[PET-OMAD-S (machine-learned potential)] ordered Zr0.5Ti0.5N [P-6m2], started as P3m1: relative energy vs. the P-6m2 polymorph = 0.00 meV per atom
[PET-OMat-S (machine-learned potential)] CsCl-type CuTi: relative energy vs. the P-6m2 polymorph = -147.2 meV per atom
[EAM (force field)] AuCu [Pm-3m]: relative energy vs. the P-6m2 polymorph = 24.09 meV per atom
[PET-MAD-S 1.6 (machine-learned potential)] rocksalt gallium(II) telluride [Fm-3m] (remark: doubtful: it includes the strain energy of another functional's geometry): relative energy vs. the P-6m2 polymorph = 216.4 meV per atom